According to r2SCAN meta-GGA, IrMnTe (F4̄3m, #216) has a volumetric mass density of 10.66 g cm⁻³, an energy above the lowest-energy combination of other phases of 188 meV/atom, an E_coh per atom of 4.48 eV atom⁻¹ and a density of states at the Fermi level of 0.46 per eV per atom.
According to HSE06 hybrid DFT, Sr3Sc4O9 (R3) has a heat of formation of -3.4 eV atom⁻¹.
At the r2SCAN meta-GGA level, the (001) surface of Y5TaWO12 (P-1) (remark: may be polar) shows a surface energy σ of 1.3 J/m2.
According to HSE06 hybrid DFT, Cd(NH₃)F₂·H₂O (Cm, #8) has a calculated smallest valence-to-conduction band separation at the same k-point of 6.01 eV.
According to r2SCAN meta-GGA, Nb₂Cu₂TlRb₃O₂Te₆ (P2₁, #4) has a shear modulus G of 6 GPa and a Young modulus of 16 GPa.
At the r2SCAN meta-GGA level, Li2CaO2 (Pnma) shows an ε_STH − ε_VBM of 1.96 eV and a stabilisation energy of the self-trapped hole relative to the delocalised hole of 0.64 eV.
According to r2SCAN+U, Zn2Mn6Sb16O33 (P1) has a maximum magnetic moment on an individual atom of 4.21 μB, a magnetization of 0.00 T and an E(lowest non-FM order) − E(FM) of -20 meV per magnetic atom.
At the r2SCAN+U level, palladium cobalt oxide delafossite shows a net magnetization of 0.0 Bohr magnetons per atom.
According to r2SCAN+rVV10, Ca₂TeSe (Pmmn, #59) has a K0 of 47 GPa.
According to r2SCAN meta-GGA, Sr7HgO8 (Fm-3m) has a volumetric mass density of 5.82 g cm⁻³, an energy above the lowest-energy combination of other phases of 50 meV/atom and an E_coh per atom of 4.88 eV atom⁻¹.
At the r2SCAN meta-GGA level, TlAlO2 (Pna21) shows a volumetric mass density of 7.24 g cm⁻³, an energy above the lowest-energy combination of other phases of -10 meV/atom and an E_coh per atom of 5.17 eV atom⁻¹.
At the r2SCAN meta-GGA level, Ni₇Yb₃B₂ (R3̄m, #166) shows a K0 of 134 GPa.